When MnPt2Ni9 (P-3m1) is calculated with PBEsol, the energy of mixing from MnNi3 and PtNi3 in the Pm-3m structure is 7.668 meV/atom, the Poisson's ratio (Hill average) is 0.304, the longitudinal speed of sound in a polycrystal is 5.492 km/s, the transverse speed of sound in a polycrystal is 2.917 km/s and the elastic Debye temperature is 430.8 K.